Computed values

r2SCAN gives Cu2 La1 Si2 (I4/mmm) a density of 6.28 g/cm³, an energy above competing phases of -60 meV/atom, a cohesive energy of 4.83 eV/atom and a states at Fermi level of 0.28 per eV per atom.
HSE06 gives ordered MgSe$_{0.5}$S$_{0.5}$ (P$\bar{4}$m2) a computed least direct gap of 3.83 eV.